{"formula": "SrFCl", "sg": "P63/mmc, no. 194", "xc": "PBEsol", "lowest zone-center optical phonon frequency (negative if imaginary) [1/cm]": 71.60}
{"formula": "rutile (TiO2)", "xc": "PBEsol", "remark": "doubtful", "lowest zone-center optical phonon frequency (negative if imaginary) [1/cm]": 69.44}
{"formula": "cubic Rb2SiF6", "case": "+1% uniaxial strain along [001], other dimensions held", "xc": "PBE", "lowest zone-center optical phonon frequency (negative if imaginary) [1/cm]": 46.75, "average high-frequency dielectric constant": 1.869, "long-wavelength refractive index n∞ averaged over polarisation directions": 1.367, "optical birefringence (extraordinary minus ordinary)": 0.000, "measured": "unstrained Rb2SiF6 (Fm-3m): refractive index 1.3534 (at 589 nm)"}
{"formula": "inverse Heusler Mn2CoGe", "sg": "F-43m, no. 216", "case": "+1% uniaxial strain along [001]", "xc": "CHGNet 0.3.0 (machine-learned potential)", "strain-induced change in total energy [meV per atom]": 0.026, "uniaxial normal stress (compression negative) [GPa]": 0.053}
{"formula": "D019 Ti3Al", "xc": "r2SCAN", "enthalpy of formation [eV/atom]": -0.31, "measured": "formation enthalpy -0.26222 eV/atom (from fcc Al and alpha-Ti)"}
{"formula": "SnMoS4", "sg": "P-6m2", "case": "+4.5% uniaxial strain along [0001]", "xc": "PBE+D3(BJ)", "length of lattice vector a [Å]": 3.363, "lattice parameter c [Å]": 12.41, "mass per unit volume [g/cm^3]": 4.682, "avg. NN distance rNN [Å]": 2.502, "d_min(Mo–first shell) [Å]": 2.457, "first-shell Mo bond distance (max.) [Å]": 2.457}
{"formula": "Al2Se2Te", "sg": "R3m", "xc": "LDA (VWN)", "DOS within ~0.2 eV of EF [states/eV per atom]": 0.212}
{"formula": "Fe4Pd2PtNi", "sg": "C2/m, no. 12", "xc": "EAM (force field)", "remark": "without LO-TO splitting", "highest phonon wavenumber at q = 0 (without LO–TO splitting) [1/cm]": 268}